Simulation summary

Q: What does PBEsol ΔSCF on r²SCAN+rVV10 geometries give for an I atom (bonded to Zn of the surface; accepting an H bond from O) of reacted SiH2I2 (split into SiH2 (on O), I (on Zn) and I (on In)) on InGaZnO₄ (amorphous, 6.9 surface OH per nm²) (adsorption density 0.86 nm⁻²) (remark: its lab check passed, but had no case like this; one small patch, and a learned potential made the glass; the surface is metastable, as it has a lower form; other products may be lower)?
A: The EB(I 3d5/2) (adsorbate-free surface E_vac = 0, calibrated to one experimental line) is 623.92 eV.

Q: What does transition-state theory on r²SCAN+rVV10 give for HfI4 adsorbed on methylated a-SiO₂ slab modeling SiOCH, bearing 2.8 Si-CH₃ groups and 1.4 OH groups per nm² (1.45 nm² surface unit cell, gas-phase pressure of 10 Pa) (remark: not checked against measurements; one patch of a glass that a learned potential made; the slab may have a lower form)?
A: The log10 θeq of the intact molecule at 250 °C, neglecting reactions is -6.1.